Calculated properties

compound, case, method, surface energy [J/m2]
(110) L21 PrAu2In surface, PrAu2In termination above PrAu2In, r2SCAN meta-GGA, 0.9